DFT results

Co-doped Σ3 (111)[1-10] symmetric tilt grain boundary in bcc W, area per solute atom of 0.70 nm²
functional: r²SCAN
remark: this method missed its lab check
E_seg,min (from a bulk W substitutional site, negative if bound): -1.55 eV